{"compound": "Ru(chd) adsorbed on Ru(10-15) precovered with 13.3 O per nm²", "system": "1.35 nm² cell, chd: 1,3-cyclohexadiene", "method": "r²SCAN+rVV10//rev-vdW-DF2", "remark": "the same calculation in rev-vdW-DF2 missed its lab check on clean surfaces; the layer rearranges into a higher form than its reference, and a lower one may exist; the search may have missed a lower arrangement of the layer; it binds differently on the clean surface", "change in adsorption energy from the clean surface (positive if weaker) [eV]": 1.65}